Calculations on CaInZn (I4/mmm, #139) with DFT-PBEsol yield a bulk modulus K of 42 GPa.

With PET-OMAD-S (machine-learned potential), we obtain for BGaIn2P2Sb2 (Pmm2, #25) a bulk modulus K of 64 GPa.

With DFT-PBEsol, we obtain for CaMgO6Pt2 (R3, #146) a bulk modulus K of 179 GPa.

Calculations on AlGaTe3 (Cmc21, #36) with rVV10 yield a bulk modulus K of 31 GPa.

With DFT-PBEsol, we obtain for CsBaCO3F (P-6m2) a bulk modulus K of 41 GPa.

With DFT-HSE06, we obtain for CoNiSc2Zn2Zr2 (I4mm, #107) a bulk modulus K of 103 GPa.

Calculations on CaPbSe2 (R-3m, #166) with DFT-PBEsol yield a bulk modulus K of 53 GPa.

With DFT-PBEsol, we obtain for InAl3P2SbAs (Cm) a bulk modulus K of 69 GPa.

Calculations on Al4CuTi (I4/mmm, #139) with DFT-PBEsol yield a bulk modulus K of 83 GPa.

Calculations on ordered CdS0.6Te0.4 (I-4m2, #119) with DFT-PBEsol yield a bulk modulus K of 52 GPa.

Calculations on HgTe6Zn5 (P3m1, #156) with DFT-PBEsol yield a bulk modulus K of 48 GPa.

Calculations on MnNb2Ti (Immm, #71) with MACE-MPA-0 (machine-learned potential) yield a bulk modulus K of 177 GPa.